DFT results

formula	space group	system	functional	result
GaMn₈La₁₈Sb₃₆	C2	-	r²SCAN	E_form -0.92 eV/atom
Nb₂CeN₄	Pnma	-	r²SCAN	elastic shear modulus 124 GPa; Young's modulus E 315 GPa
MgRb₂H₄	Pnma	-	the study of doping limits (r2SCAN, against HSE06's band edges)	depth of the n-type pinning level below the bottom of the conduction band 0.62 eV
Sc₂GeP	Cmcm	(010) facet	the study of adsorption in HSE06 (starting from r2SCAN's structures)	energy of oxygen adsorption with the Heyd–Scuseria–Ernzerhof (HSE06) functional -1.35 eV; energy of sulfur adsorption with the Heyd–Scuseria–Ernzerhof (HSE06) functional -1.79 eV; HSE06 adsorption energy difference ΔE_O* − ΔE_S* 0.437 eV